Task: estimate the PBEsol on rescaled r2SCAN geometries result for interstitial Cl in V [Im-3m] (under 1 bar of Cl2, if no compound forms) (remark: not checked against measurements; run without spin, though r2SCAN would give the crystal moments).
Answer: log10 of the solubility in Cl atoms per host atom (100 °C) -14.7, log10 of the solubility in Cl atoms per host atom (400 °C) -10.2 and log10 of the solubility in Cl atoms per host atom (800 °C) -8.1

Q: What does PBEsol on rescaled r2SCAN geometries give for Cl(i) in niobium (Nb) [Im-3m] (P_HCl = P_H2 = 1 bar, solid solution only, compounds not considered) (remark: not checked against measurements)?
A: The log10 of the solubility in Cl atoms per host atom (100 °C) is -29.0, the log10 of the solubility in Cl atoms per host atom (400 °C) is -18.3 and the log10 of the solubility in Cl atoms per host atom (800 °C) is -13.2.

Task: estimate the DFT (r2SCAN) result for Cl(i) in Ni2Al3 intermetallic [P-3m1] (at 1 bar Cl2, assuming no compound formation) (remark: not checked against measurements; the lowest interstitial has a host atom off its site, which may take a high barrier to reach; in the undisturbed crystal it would dissolve less, bind to vacancies much more strongly and perhaps move faster).
Answer: log10 of the solubility in Cl atoms per host atom (100 °C) -31.2, log10 of the solubility in Cl atoms per host atom (400 °C) -19.0 and log10 of the solubility in Cl atoms per host atom (800 °C) -13.3

Task: estimate the PBEsol on rescaled r2SCAN geometries result for Cl(i) in molybdenum mononitride (MoN) [Pnma] (Cl on the N site with the host atom pushed off it, p(HCl) = p(H2) = 1 bar, assuming no compound formation) (remark: not checked against measurements; the defect's cell may have distorted, which slightly raises its energy; the small cell strains the interstitial, raising its energy).
Answer: log10 of the solubility in Cl atoms per host atom (100 °C) -97.3, log10 of the solubility in Cl atoms per host atom (400 °C) -56.4 and log10 of the solubility in Cl atoms per host atom (800 °C) -37.3